Crystal & Symmetry & Theory & Computed band gap [eV] \\
\hline
SrCaO$_{2}$ & P$\bar{3}$m1, trigonal & DSH & 6.3 \\